First-principles data

Formula & Space group & Case & Method & Density of states N(E) averaged over approximately EF ± 0.4 eV [states/eV per atom] \\
\hline
Sn₃Cu₂Au & P3̄m1, no. 164 & neutral Oᵢ defect, 36-atom simulation cell & r2SCAN & 0.326 \\
Sc₂YO₄ & Cmcm, no. 63 & - & r²SCAN+D3(BJ)-ATM & 0.221 \\
Zr8CN7 & P4/mmm & neutral Zr vacancy (site 2 of 4), 32-atom cell & r2SCAN & 0.259 \\
Rh₉La₂Sr & R3̄m, no. 166 & neutral V_Rh defect (site 1 of 3), 36-atom simulation cell & r²SCAN+D3(BJ)-ATM+SOC & 0.977 \\